{"compound": "orthorhombic Sr2CaAu(010) surface", "space_group": "Pnma, orthorhombic", "system": "slab thickness = 5.2 Å", "method": "DFT (PBEsol)", "surface energy [J/m2]": 0.47}
{"compound": "trigonal Sc2C", "space_group": "P-3m1, trigonal", "system": "lanthanum incorporated on the scandium sublattice, substituted fraction x = 1/18", "method": "vdW-DF", "remark": "doubtful: it includes the strain energy of another functional's geometry", "substitution energy [eV]": 1.02}